Calculated properties

## ZrSnSe₄ in Pmn2₁, no. 31
r2SCAN results
remark: doubtful: it includes the strain energy of another functional's geometry
ΔEf: -0.9 eV atom⁻¹